r2SCAN+SOC run on Au6InAl (P4/mmm, No. 123) finished: formation energy from the elements = -0.15 eV/atom
HSEsol run on Ir3Co4 (R3m, No. 160), ε = +2% along [1-100], all other strain components zero finished: near-Fermi-level density of states (DOS, window half-width ≈ 0.2 eV) = 0.423 states/eV per atom, spin polarization P close to the Fermi level = -14.69 %, maximum site-projected spin moment = 2.211 Bohr magnetons